Calculated properties

* orthorhombic Y3Os8B6 (yttrium osmium boride) (#69): r2SCAN meta-GGA volume 13.6 Å³ per atom
* tetragonal Ga2AsSe4 (#126): HSE06 hybrid DFT calculated least direct gap 2.26 eV, calculated band gap with spin-orbit coupling 2.12 eV
* orthorhombic intermetallic LaZrCu (#63): r2SCAN meta-GGA mean Bader basin volume (La) 24.5 Å³, mean Bader basin volume (Zr) 22.4 Å³, mean Bader basin volume (Cu) 24.1 Å³
* Tl2PbNpS4 (P2/m): r2SCAN+rVV10 sizes of spin moments (with spin-orbit coupling, Np) 2.80 μB
* tetragonal MgZr2TiN (magnesium zirconium titanium nitride) (#123): r2SCAN meta-GGA field gradient Vzz (Mg) -0.33 ×10²¹ V/m², field gradient's asymmetry (Mg) 0.00, quadrupole coupling size (Mg) 1.58 MHz, highest NQR line (Mg) 0.474 MHz, field gradient Vzz (Zr) -11.7 ×10²¹ V/m², field gradient's asymmetry (Zr) 0.18
* tetragonal intermetallic Sr2Ag5Zn2 (#123): r2SCAN meta-GGA daylight through a 10 nm film 36 %, width of hyperbolic range 0.00 eV, mean interband ε2 from 800 to 2500 nm 41
* cubic RbAg3Ca4F12 (rubidium silver calcium fluoride) (#204): r2SCAN meta-GGA formation energy -3.13 eV per atom
* monoclinic K2PaS3 (potassium protactinium sulfide) (#12): r2SCAN+rVV10 largest spin moment within a sphere 0.94 μB